Calculated properties

compound; space group; functional; result
Ag1 Cd1 I3; C2/m, No. 12; PET-OMAD-S (machine-learned potential); ΔE_f -0.53 eV per atom
Ba1 Cu1 Ge1; P-6m2, No. 187; hybrid DFT (HSE06); computed VBM–CBM gap 0.00 eV